Simulation summary

D023 hafnium trialuminide | revTPSS | volume 16.8 Å³/atom